First-principles data

Within LAK on r2SCAN geometries, an O atom (neighbours Ga at 1.83 Å (which has 3 O), Ga at 1.92 Å (5 O), Zn at 1.92 Å (4 O); 3.72 Å from the defect) at an O vacancy holding one H (charge 0; as H on metal; the missing O was bonded to 1 Ga and 2 Zn; nearest metals Zn at 1.9 Å, Ga at 1.9 Å, Zn at 2.2 Å, Ga at 2.8 Å and Zn at 2.9 Å) in a-InGaZnO4 (remark: a learned potential made the glass; the structure isn't a minimum in HSE06; this form is never the stable one in HSE06) is found to have a site-projected s spin magnetisation (PAW sphere) of 0.004 electrons and a p-orbital spin population in the atom's PAW sphere of 0.076 electrons.
Within LAK on r2SCAN geometries, an O atom (neighbours Ga at 1.82 Å (which has 4 O), Ga at 1.83 Å (4 O), In at 2.20 Å (4 O); 3.16 Å from the defect) at an O vacancy (charge +1; the missing O was bonded to 1 In and 2 Ga; nearest metals In at 2.1 Å, Ga at 2.3 Å, Ga at 2.4 Å, In at 3.1 Å and Ga at 3.5 Å) in amorphous In-Ga oxide (In:Ga = 1:2) (remark: a learned potential made the glass; this form is never the stable one in HSE06) is found to have a site-projected s spin magnetisation (PAW sphere) of 0.008 electrons and a p-orbital spin population in the atom's PAW sphere of 0.047 electrons.
Within r²SCAN, a Zn atom (neighbours O at 1.97, 2.02, 2.07 and 2.08 Å; H at 1.70 Å; nearest metal Zn at 2.76 Å; 1.7 Å from the defect) at an O vacancy holding two H (charge +1; as two H on metals; the missing O was bonded to 3 In; nearest metals In at 2.1 Å, In at 2.1 Å, In at 2.2 Å, Zn at 3.3 Å and Zn at 3.4 Å) in amorphous In-Zn-O with In:Zn = 5:1 (remark: a learned potential made the glass; the structure isn't a minimum in HSE06; this form is never the stable one in HSE06) is found to have a site-projected s spin magnetisation (PAW sphere) of -0.012 electrons, a p-orbital spin population in the atom's PAW sphere of 0.003 electrons and a l = 2 spin population in the atom's PAW augmentation sphere of 0.079 electrons.
Within LAK on r2SCAN geometries, a Ga atom (neighbours O at 1.80, 1.85 and 1.87 Å; nearest metal Ga at 2.74 Å; 1.58 Å from the defect) at an O vacancy (charge +1; the missing O was bonded to 3 Ga and 1 Zn; nearest metals Ga at 1.6 Å, Ga at 1.9 Å, Zn at 2.6 Å, Ga at 2.8 Å and Ga at 3.6 Å) in amorphous Ga-Zn-O with Ga:Zn = 5:1 (remark: a learned potential made the glass; this form is never the stable one in HSE06) is found to have a site-projected s spin magnetisation (PAW sphere) of 0.035 electrons, a p-orbital spin population in the atom's PAW sphere of 0.070 electrons and a l = 2 spin population in the atom's PAW augmentation sphere of 0.022 electrons.